| Crystal | Space group | Theory | ΔH_f [eV/atom] |
|---|---|---|---|
| Mn4AsTe3 | P-43m | r2SCAN | -0.43 |
| monoclinic Pb2GeTa4O13 | P21 | r2SCAN | -2.62 |
| orthorhombic Mg4BeSi10O25 | Ccc2 | r2SCAN | -3.00 |
| orthorhombic Mg2SnO4 (magnesium orthostannate) | Pbam | r2SCAN | -2.47 |
| triclinic Ti(NH3)2(CH4)F4·H2O | P1 | r2SCAN+rVV10 | -1.26 |
| monoclinic Be2PH | P21/m | r2SCAN+rVV10 | -0.16 |
| Y2ScAlO | P4/mmm | r2SCAN | -1.50 |
| monoclinic YScBr4Cl2 | C2/m | r2SCAN+rVV10 | -2.20 |
| cubic Ti7TaC8 | Fm-3m | r2SCAN | -0.98 |
| tetragonal BaAg8 | I4/m | r2SCAN | -0.02 |
| tetragonal Ti4ON4 | I4/m | PBEsol | -1.99 |
| Nb3B2 | P4/mbm | r2SCAN | -0.71 |
| Rb2Hf3O6(O2) | C2/m | HSE06 | -2.83 |
| monoclinic Rb3ReO5 | P21/c | r2SCAN0 | -1.86 |
| tetragonal LiAgAl2Te4 | I-4 | r2SCAN | -0.65 |
| tetragonal Ag2CdO4 | I41/amd | r2SCAN | -0.35 |